Calculated properties

When interstitial H (charge +1; 4.8 Å into the amorphous SiO2 from the interface; nearest its centre are H at 0.0 Å, O at 1.1 Å and O at 1.4 Å) in a stack of SiO$_2$-covered Si(001) (model #3) is calculated with PBEsol on HSE06 geometries (remark: atoms' shifts narrowly missed their lab check; one small model of the interface), the initial-state O 1s binding-energy shift caused by the defect (one atom 3.3 Å from the defect's centre) is 1.07 eV and the initial-state O 1s binding-energy shift caused by the defect (mean over 3 atoms 3.4 Å from the defect's centre) is 0.95 eV.